First-principles data

| Crystal | Space group | System | Theory | Result |
|---|---|---|---|---|
| Sc2Co3Ga | R-3m | at 10 GPa | HSE03 | minimum optical phonon frequency ω_min at the Γ point (imaginary modes negative) 112.2 cm-1 |
| Al₆Cu₂RhPt₃ | I4mm | +2% biaxial strain in the (001) plane, other dimensions held | DFT-r2SCAN | minimum optical phonon frequency ω_min at the Γ point (imaginary modes negative) 38.40 cm-1 |
| ordered Cd₀.₈Zn₀.₂S | R3m | - | DFT-r2SCAN | minimum optical phonon frequency ω_min at the Γ point (imaginary modes negative) 29.54 cm-1; average ε_∞ 5.508; static refractive index n(0) averaged over directions 2.347 |
| GaIn₄As₃Sb₂ | R3m | at 3 GPa | PET-OMat-S (machine-learned potential) | minimum optical phonon frequency ω_min at the Γ point (imaginary modes negative) 23.98 cm-1 |